{"formula": "polar Pca2_1 Hf0.5Zr0.5O2(001) slab between the (110) faces of two molybdenum electrodes shorted together", "case": "8 cation planes thick, ordered alloy, bcc Mo strained to fit the film, abrupt single-domain model, polarization counted from cubic fluorite, polarized from bottom to top, with one added O atom in the top electrode, one per 79 Å², neutral cell", "xc": "PBEsol with a finer k-mesh on r2SCAN+rVV10 geometries", "remark": "not checked against measurements", "incorporation energy of the added O relative to O2 at 0 K, uncorrected [eV]": -2.09}